r2SCAN predicts that strontium calcium tungsten oxide (Sr2CaWO6) in C2/m, monoclinic has an E(VB) − E(VB−1) of 0.08 eV.